Computed values

A freestanding sheet of HfVS2Te2 in P2/m (1 layer) was studied in PET-OMat-S (machine-learned potential) (remark: doubtful: it includes the strain energy of another functional's geometry), where its formation energy from the elements equals -0.83 eV/atom.
Cs2SnCl2I2 in I4/mmm was studied in PBEsol+D3 (remark: doubtful: it includes the strain energy of another functional's geometry), where its formation energy from the elements equals -1.77 eV/atom.